DFT results

Crystal & Symmetry & Method & Remark & ΔE$_{mix}$ vs. Pm$\bar{3}$m PtCu$_3$ and Pm$\bar{3}$m NiCu$_3$ [meV/atom] \\
\hline
Ni$_3$PtCu$_{12}$ & Im$\bar{3}$m, No. 229 & LDA & doubtful: it includes the strain energy of another functional's geometry & 10.00 \\